Within LAK, Al5S6 (C2/m) (remark: doubtful: it includes the strain energy of another functional's geometry) is found to have a formation energy per atom of -0.8 eV per atom.
Mg4ZnSTe4 (P1) was studied in GGA-PBEsol, where its formation energy per atom equals -0.8 eV per atom.
Within rev-vdW-DF2, Sn4Zn4Te5Se3 (Cmm2) is found to have a formation energy per atom of -0.3 eV per atom.
BaSr3Si8 (P-3m1) was studied in PET-MAD-S 1.6 (machine-learned potential), where its formation energy per atom equals -0.4 eV per atom.